First-principles data

| crystal | system | theory | remark | share of the conduction band edge on W [%] | spin splitting of the conduction band edge (minority minus majority) [eV] |
|---|---|---|---|---|---|
| Zn2SnO4 (P4122) with W on 6.25% of the Sn sites (7.7×10²⁰ cm⁻³) | periodic array of neutral dopants, at the undoped r2SCAN lattice, no spin-orbit coupling | DFT-r2SCAN | not checked against measurements; dopant states pin the Fermi level, so the carrier count is an estimate | 9.3 | 0.023 |